{"compound": "SrLaAuSTe2", "space_group": "Cmcm", "system": "(010) surface, 14.4 Å film", "method": "HISS+SOC", "calculated direct band gap [eV]": 1.420}
{"compound": "RbTlS(11-20) slab", "space_group": "P3m1, No. 156", "system": "10.7 Å film", "method": "HSE06", "calculated direct band gap [eV]": 2.278}
{"compound": "Cd4SnSe5", "space_group": "I4/mmm", "system": "(100) surface, 8.1 Å film", "method": "HSE06", "calculated direct band gap [eV]": 1.826}
{"compound": "InGa3AlSb5", "space_group": "Cm, No. 8", "method": "HSE06", "calculated direct band gap [eV]": 0.796}